Calculated properties

tetragonal CoCuAuNi2 (P4mm), (001)-plane biaxial strain: -1.6%
functional: r2SCAN
calculated electronic band gap: 0.0 eV

MnCoPt6 (P4mm)
functional: PBEsol
calculated electronic band gap: 0.0 eV

tetragonal K2CaBr4 (I4/mmm), using the Rb2CaBr4 cell parameters
functional: HSE06
calculated electronic band gap: 5.0 eV

FeSi2 (Cmce), +3% biaxial strain in the (100) plane
functional: PBEsol
calculated electronic band gap: 0.6 eV
measured: unstrained FeSi2 (β, Cmce): band gap 0.85 eV (direct)

monoclinic La6As2SbBi3 (C2/m), (010)-plane biaxial strain: +2%
functional: TM
calculated electronic band gap: 0.0 eV

trigonal Al2TeO6 (P-31m), (11-20)-plane biaxial strain: -3%
functional: LDA
calculated electronic band gap: 2.3 eV

tetragonal Sc2SSe2 (I4_1md), 2 GPa
functional: HSE06
calculated electronic band gap: 3.0 eV

rhombohedral Sn7S6Se (R-3)
functional: r2SCAN
calculated electronic band gap: 0.0 eV

rhombohedral LaNa3S3 (R-3)
functional: r2SCAN
calculated electronic band gap: 3.6 eV

La2SnBr2 (R-3m), +1% biaxial strain in the (0001) plane
functional: r2SCAN
calculated electronic band gap: 0.5 eV

UIrSi (Pnma), +1% biaxial strain in the (001) plane
functional: r2SCAN
calculated electronic band gap: 0.0 eV

cubic MnAl12 (Im-3)
functional: OFR2
calculated electronic band gap: 0.0 eV

cinnabar-type HgSe (P3221)
functional: GW (G0W0 from PBE)
calculated electronic band gap: 1.4 eV
measured: HgSe (F-43m): band gap 0.0 eV (zero-gap material)

hexagonal Zr6CrAs2 (P-62m)
functional: r2SCAN
calculated electronic band gap: 0.0 eV

tetragonal Sr2LaSnO (P4/mmm)
functional: OFR2
calculated electronic band gap: 0.0 eV

Ga2Al4As3Sb3 (P3m1)
functional: B3PW91
calculated electronic band gap: 1.0 eV